First-principles data

hydroxylated monoclinic ZrO2(-111), with 4.5 bridging OH per nm², surface Zr atom (bonded to 8 O; 1.6 Å below the adsorbate-free surface's top heavy atom) beside reacted acetylacetone (enol) (split into C5H7O2 (on Zr) and H (on O)), coverage 0.75 per nm² by r2SCAN+rVV10 (remark: other products may be lower) → smallest bonded Zr–O distance 2.09 Å, largest bond length d(Zr–O) 2.58 Å